First-principles data

With DFT (r2SCAN), we obtain for orthorhombic CaB2S4 (#66) (T = 600 K) a lattice component of thermal conductivity (κ_l) of 4.5 W/m-K, a κ_L (isotopically pure) of 4.6 W/m-K, a phonon thermal conductivity κ_ph in grains of size 100 nm of 3.7 W/m-K, a thermal diffusivity of the lattice of 2.1 mm²/s, a C_V/V of 2.13 MJ/(m³ K) and an anharmonic phonon line width in % of frequency (heat-capacity-weighted average) of 2.5.
Calculations on monoclinic Ba2FeO4 (#14) (T = 300 K) with r2SCAN+U yield an a-axis lattice thermal conductivity of 1.2 W/m-K, a lattice thermal conductivity along the b axis of 1.2 W/m-K and a lattice thermal conductivity along the c axis of 1.2 W/m-K.
With DFT (r2SCAN), we obtain for cubic Li4TlF7 (#216) (T = 300 K) a lattice component of thermal conductivity (κ_l) of 4.8 W/m-K, a κ_L (isotopically pure) of 4.9 W/m-K, a phonon thermal conductivity κ_ph in grains of size 100 nm of 3.8 W/m-K, a thermal diffusivity of the lattice of 1.9 mm²/s, a C_V/V of 2.53 MJ/(m³ K) and an anharmonic phonon line width in % of frequency (heat-capacity-weighted average) of 2.6.
Calculations on rhombohedral Ca2NBr (#166) (T = 300 K) with DFT (r2SCAN) yield an a-axis lattice thermal conductivity of 6.3 W/m-K, a lattice thermal conductivity along the b axis of 6.3 W/m-K and a lattice thermal conductivity along the c axis of 3.5 W/m-K.
Calculations on rhombohedral KYS2 (#166) (T = 600 K) with r2SCAN+rVV10 yield an a-axis lattice thermal conductivity of 3.2 W/m-K, a lattice thermal conductivity along the b axis of 3.2 W/m-K and a lattice thermal conductivity along the c axis of 1.7 W/m-K.
With r2SCAN+U, we obtain for BaDyFe4O7 (P1) (at 300 K) an a-axis lattice thermal conductivity of 1.0 W/m-K, a lattice thermal conductivity along the b axis of 1.4 W/m-K and a lattice thermal conductivity along the c axis of 1.2 W/m-K.
With DFT (r2SCAN), we obtain for trigonal Pm2O3 (#164) (T = 300 K) an a-axis lattice thermal conductivity of 5.8 W/m-K, a lattice thermal conductivity along the b axis of 5.8 W/m-K and a lattice thermal conductivity along the c axis of 5.5 W/m-K.
Calculations on perovskite CaZrS3 (#62) (T = 300 K) with DFT (r2SCAN) yield an a-axis lattice thermal conductivity of 2.2 W/m-K, a lattice thermal conductivity along the b axis of 2.2 W/m-K and a lattice thermal conductivity along the c axis of 2.0 W/m-K.